First-principles data

Formula, Space group, Functional, Result
CaSiN2, Pbca, r²SCAN, square root of the a-axis mean-square displacement of N at 298 K 0.087 Å; square root of the b-axis mean-square displacement of N at 298 K 0.086 Å; 298 K rms displacement ⟨u_c²⟩^(1/2) of nitrogen atoms 0.071 Å
Fe3(BO3)F3, "P63/m, No. 176", r²SCAN+U, 298 K rms displacement ⟨u_c²⟩^(1/2) of iron atoms 0.081 Å; rms thermal displacement of Fe atoms normal to the c axis at 298 K 0.084 Å; 298 K rms displacement ⟨u_c²⟩^(1/2) of boron atoms 0.081 Å; rms thermal displacement of B atoms normal to the c axis at 298 K 0.071 Å; 298 K rms displacement ⟨u_c²⟩^(1/2) of oxygen atoms 0.100 Å; rms thermal displacement of O atoms normal to the c axis at 298 K 0.078 Å
silver metagermanate, "Cmc21, No. 36", r²SCAN, square root of the a-axis mean-square displacement of O at 298 K 0.140 Å; square root of the b-axis mean-square displacement of O at 298 K 0.111 Å; 298 K rms displacement ⟨u_c²⟩^(1/2) of oxygen atoms 0.136 Å
ScP5, "P21/m, No. 11", r²SCAN, square root of the a-axis mean-square displacement of Sc at 298 K 0.088 Å; square root of the b-axis mean-square displacement of Sc at 298 K 0.078 Å; 298 K rms displacement ⟨u_c²⟩^(1/2) of scandium atoms 0.077 Å; square root of the a-axis mean-square displacement of P at 298 K 0.080 Å; square root of the b-axis mean-square displacement of P at 298 K 0.079 Å; 298 K rms displacement ⟨u_c²⟩^(1/2) of phosphorus atoms 0.079 Å
barium hexaselenohypodiphosphate, "P21/c, No. 14", r²SCAN+rVV10, square root of the a-axis mean-square displacement of Ba at 298 K 0.134 Å; square root of the b-axis mean-square displacement of Ba at 298 K 0.137 Å; 298 K rms displacement ⟨u_c²⟩^(1/2) of barium atoms 0.121 Å; square root of the a-axis mean-square displacement of P at 298 K 0.108 Å; square root of the b-axis mean-square displacement of P at 298 K 0.113 Å; 298 K rms displacement ⟨u_c²⟩^(1/2) of phosphorus atoms 0.103 Å
La3YFe4O12, "Pm, No. 6", r²SCAN+U, square root of the a-axis mean-square displacement of La at 298 K 0.071 Å; square root of the b-axis mean-square displacement of La at 298 K 0.069 Å; 298 K rms displacement ⟨u_c²⟩^(1/2) of lanthanum atoms 0.073 Å; square root of the a-axis mean-square displacement of Y at 298 K 0.074 Å; square root of the b-axis mean-square displacement of Y at 298 K 0.081 Å; 298 K rms displacement ⟨u_c²⟩^(1/2) of yttrium atoms 0.070 Å
K3DySi2O7, P63/mcm, r²SCAN, 298 K rms displacement ⟨u_c²⟩^(1/2) of potassium atoms 0.135 Å; rms thermal displacement of K atoms normal to the c axis at 298 K 0.118 Å; 298 K rms displacement ⟨u_c²⟩^(1/2) of dysprosium atoms 0.067 Å; rms thermal displacement of Dy atoms normal to the c axis at 298 K 0.065 Å; 298 K rms displacement ⟨u_c²⟩^(1/2) of silicon atoms 0.067 Å; rms thermal displacement of Si atoms normal to the c axis at 298 K 0.070 Å
Gd3InO6, "R-3, No. 148", r²SCAN, 298 K rms displacement ⟨u_c²⟩^(1/2) of gadolinium atoms 0.070 Å; rms thermal displacement of Gd atoms normal to the c axis at 298 K 0.065 Å; 298 K rms displacement ⟨u_c²⟩^(1/2) of indium atoms 0.069 Å; rms thermal displacement of In atoms normal to the c axis at 298 K 0.065 Å; 298 K rms displacement ⟨u_c²⟩^(1/2) of oxygen atoms 0.086 Å; rms thermal displacement of O atoms normal to the c axis at 298 K 0.078 Å
KLaP2S6, P21/c, r²SCAN, square root of the a-axis mean-square displacement of K at 298 K 0.164 Å; square root of the b-axis mean-square displacement of K at 298 K 0.159 Å; 298 K rms displacement ⟨u_c²⟩^(1/2) of potassium atoms 0.155 Å; square root of the a-axis mean-square displacement of La at 298 K 0.111 Å; square root of the b-axis mean-square displacement of La at 298 K 0.108 Å; 298 K rms displacement ⟨u_c²⟩^(1/2) of lanthanum atoms 0.100 Å
LuYO2(O2), "Cm, No. 8", r²SCAN, square root of the a-axis mean-square displacement of O at 298 K 0.071 Å; square root of the b-axis mean-square displacement of O at 298 K 0.076 Å; 298 K rms displacement ⟨u_c²⟩^(1/2) of oxygen atoms 0.075 Å
BaSrSi, "Pnma, No. 62", r²SCAN, square root of the a-axis mean-square displacement of Ba at 298 K 0.136 Å; square root of the b-axis mean-square displacement of Ba at 298 K 0.152 Å; 298 K rms displacement ⟨u_c²⟩^(1/2) of barium atoms 0.138 Å; square root of the a-axis mean-square displacement of Sr at 298 K 0.131 Å; square root of the b-axis mean-square displacement of Sr at 298 K 0.116 Å; 298 K rms displacement ⟨u_c²⟩^(1/2) of strontium atoms 0.123 Å
SrNb2O6, P21/c, r²SCAN, square root of the a-axis mean-square displacement of Sr at 298 K 0.072 Å; square root of the b-axis mean-square displacement of Sr at 298 K 0.074 Å; 298 K rms displacement ⟨u_c²⟩^(1/2) of strontium atoms 0.098 Å; square root of the a-axis mean-square displacement of Nb at 298 K 0.062 Å; square root of the b-axis mean-square displacement of Nb at 298 K 0.063 Å; 298 K rms displacement ⟨u_c²⟩^(1/2) of niobium atoms 0.061 Å
Pb2MgWO6, Pnma, r²SCAN, square root of the a-axis mean-square displacement of Pb at 298 K 0.099 Å; square root of the b-axis mean-square displacement of Pb at 298 K 0.119 Å; 298 K rms displacement ⟨u_c²⟩^(1/2) of lead atoms 0.096 Å; square root of the a-axis mean-square displacement of Mg at 298 K 0.081 Å; square root of the b-axis mean-square displacement of Mg at 298 K 0.072 Å; 298 K rms displacement ⟨u_c²⟩^(1/2) of magnesium atoms 0.084 Å
NiCoRhO4, "P4122, No. 91", r²SCAN+U, 298 K rms displacement ⟨u_c²⟩^(1/2) of oxygen atoms 0.074 Å; rms thermal displacement of O atoms normal to the c axis at 298 K 0.075 Å
LiNdP4N8, "Pnma, No. 62", r²SCAN, square root of the a-axis mean-square displacement of P at 298 K 0.053 Å; square root of the b-axis mean-square displacement of P at 298 K 0.051 Å; 298 K rms displacement ⟨u_c²⟩^(1/2) of phosphorus atoms 0.051 Å; square root of the a-axis mean-square displacement of N at 298 K 0.071 Å; square root of the b-axis mean-square displacement of N at 298 K 0.067 Å; 298 K rms displacement ⟨u_c²⟩^(1/2) of nitrogen atoms 0.068 Å
Mg2Al2Se4S, "P-3m1, No. 164", r²SCAN+rVV10, 298 K rms displacement ⟨u_c²⟩^(1/2) of magnesium atoms 0.118 Å; rms thermal displacement of Mg atoms normal to the c axis at 298 K 0.114 Å; 298 K rms displacement ⟨u_c²⟩^(1/2) of aluminum atoms 0.107 Å; rms thermal displacement of Al atoms normal to the c axis at 298 K 0.100 Å; 298 K rms displacement ⟨u_c²⟩^(1/2) of selenium atoms 0.106 Å; rms thermal displacement of Se atoms normal to the c axis at 298 K 0.103 Å
Mg2FeO4, "Cmmm, No. 65", r²SCAN+U, square root of the a-axis mean-square displacement of O at 298 K 0.068 Å; square root of the b-axis mean-square displacement of O at 298 K 0.064 Å; 298 K rms displacement ⟨u_c²⟩^(1/2) of oxygen atoms 0.064 Å
strontium bismuth niobate, "Cmc21, No. 36", r²SCAN, square root of the a-axis mean-square displacement of Nb at 298 K 0.074 Å; square root of the b-axis mean-square displacement of Nb at 298 K 0.059 Å; 298 K rms displacement ⟨u_c²⟩^(1/2) of niobium atoms 0.059 Å; square root of the a-axis mean-square displacement of O at 298 K 0.096 Å; square root of the b-axis mean-square displacement of O at 298 K 0.095 Å; 298 K rms displacement ⟨u_c²⟩^(1/2) of oxygen atoms 0.094 Å
dizirconium silicide, "I4/mcm, No. 140", r²SCAN, 298 K rms displacement ⟨u_c²⟩^(1/2) of zirconium atoms 0.061 Å; rms thermal displacement of Zr atoms normal to the c axis at 298 K 0.061 Å; 298 K rms displacement ⟨u_c²⟩^(1/2) of silicon atoms 0.070 Å; rms thermal displacement of Si atoms normal to the c axis at 298 K 0.066 Å
BaSrNI, "R-3m, No. 166", r²SCAN+rVV10, 298 K rms displacement ⟨u_c²⟩^(1/2) of iodine atoms 0.107 Å; rms thermal displacement of I atoms normal to the c axis at 298 K 0.114 Å
Ba2CrN3, "P-1, No. 2", r²SCAN, square root of the a-axis mean-square displacement of N at 298 K 0.110 Å; square root of the b-axis mean-square displacement of N at 298 K 0.103 Å; 298 K rms displacement ⟨u_c²⟩^(1/2) of nitrogen atoms 0.094 Å
Ni2O(SO4), C2/m, r²SCAN+U, square root of the a-axis mean-square displacement of O at 298 K 0.111 Å; square root of the b-axis mean-square displacement of O at 298 K 0.101 Å; 298 K rms displacement ⟨u_c²⟩^(1/2) of oxygen atoms 0.118 Å
La3FeO7, "Cmcm, No. 63", r²SCAN+U, square root of the a-axis mean-square displacement of O at 298 K 0.099 Å; square root of the b-axis mean-square displacement of O at 298 K 0.108 Å; 298 K rms displacement ⟨u_c²⟩^(1/2) of oxygen atoms 0.089 Å
copper zinc tin sulfide, "P-42c, No. 112", r²SCAN, 298 K rms displacement ⟨u_c²⟩^(1/2) of copper atoms 0.123 Å; rms thermal displacement of Cu atoms normal to the c axis at 298 K 0.124 Å; 298 K rms displacement ⟨u_c²⟩^(1/2) of zinc atoms 0.107 Å; rms thermal displacement of Zn atoms normal to the c axis at 298 K 0.107 Å; 298 K rms displacement ⟨u_c²⟩^(1/2) of tin atoms 0.090 Å; rms thermal displacement of Sn atoms normal to the c axis at 298 K 0.091 Å
CaAu2O4, "I41/a, No. 88", r²SCAN, 298 K rms displacement ⟨u_c²⟩^(1/2) of calcium atoms 0.089 Å; rms thermal displacement of Ca atoms normal to the c axis at 298 K 0.083 Å; 298 K rms displacement ⟨u_c²⟩^(1/2) of gold atoms 0.058 Å; rms thermal displacement of Au atoms normal to the c axis at 298 K 0.065 Å; 298 K rms displacement ⟨u_c²⟩^(1/2) of oxygen atoms 0.073 Å; rms thermal displacement of O atoms normal to the c axis at 298 K 0.085 Å
K6CdTe4, "P63mc, No. 186", r²SCAN+rVV10, 298 K rms displacement ⟨u_c²⟩^(1/2) of potassium atoms 0.209 Å; rms thermal displacement of K atoms normal to the c axis at 298 K 0.175 Å; 298 K rms displacement ⟨u_c²⟩^(1/2) of cadmium atoms 0.170 Å; rms thermal displacement of Cd atoms normal to the c axis at 298 K 0.138 Å; 298 K rms displacement ⟨u_c²⟩^(1/2) of tellurium atoms 0.178 Å; rms thermal displacement of Te atoms normal to the c axis at 298 K 0.145 Å
Co6Al5Si, "Cmmm, No. 65", r²SCAN, square root of the a-axis mean-square displacement of Si at 298 K 0.065 Å; square root of the b-axis mean-square displacement of Si at 298 K 0.063 Å; 298 K rms displacement ⟨u_c²⟩^(1/2) of silicon atoms 0.062 Å
K2Mg(H2P2O7)2·2H2O, "P-1, No. 2", r²SCAN, square root of the a-axis mean-square displacement of O at 298 K 0.134 Å; square root of the b-axis mean-square displacement of O at 298 K 0.143 Å; 298 K rms displacement ⟨u_c²⟩^(1/2) of oxygen atoms 0.127 Å
herbertsmithite (Cu3Zn(OH)6Cl2), -, r²SCAN, 298 K rms displacement ⟨u_c²⟩^(1/2) of hydrogen atoms 0.175 Å; rms thermal displacement of H atoms normal to the c axis at 298 K 0.149 Å; 298 K rms displacement ⟨u_c²⟩^(1/2) of chlorine atoms 0.108 Å; rms thermal displacement of Cl atoms normal to the c axis at 298 K 0.124 Å
silinaite (NaLiSi2O5·2H2O), -, r²SCAN, square root of the a-axis mean-square displacement of Na at 298 K 0.138 Å; square root of the b-axis mean-square displacement of Na at 298 K 0.129 Å; 298 K rms displacement ⟨u_c²⟩^(1/2) of sodium atoms 0.126 Å; square root of the a-axis mean-square displacement of Li at 298 K 0.103 Å; square root of the b-axis mean-square displacement of Li at 298 K 0.123 Å; 298 K rms displacement ⟨u_c²⟩^(1/2) of lithium atoms 0.101 Å
Na2Mg(SeO4)2·2H2O, "P-1, No. 2", r²SCAN, square root of the a-axis mean-square displacement of H at 298 K 0.179 Å; square root of the b-axis mean-square displacement of H at 298 K 0.174 Å; 298 K rms displacement ⟨u_c²⟩^(1/2) of hydrogen atoms 0.152 Å; square root of the a-axis mean-square displacement of Se at 298 K 0.083 Å; square root of the b-axis mean-square displacement of Se at 298 K 0.091 Å; 298 K rms displacement ⟨u_c²⟩^(1/2) of selenium atoms 0.092 Å
AgAlSeS, "I212121, No. 24", r²SCAN, square root of the a-axis mean-square displacement of Se at 298 K 0.112 Å; square root of the b-axis mean-square displacement of Se at 298 K 0.119 Å; 298 K rms displacement ⟨u_c²⟩^(1/2) of selenium atoms 0.127 Å; square root of the a-axis mean-square displacement of S at 298 K 0.112 Å; square root of the b-axis mean-square displacement of S at 298 K 0.112 Å; 298 K rms displacement ⟨u_c²⟩^(1/2) of sulfur atoms 0.122 Å